Computed values

With DFT-PBEsol, we obtain for NbOsBi in F-43m, cubic (constrained to the NbOsSb lattice) a minimum optical phonon frequency ω_min at the Γ point (imaginary modes negative) of 178.1 cm-1.

With DFT-r2SCAN, we obtain for In2Ga2AsP2Sb in P2, monoclinic (at 1 gigapascals) a minimum optical phonon frequency ω_min at the Γ point (imaginary modes negative) of 56.67 cm-1.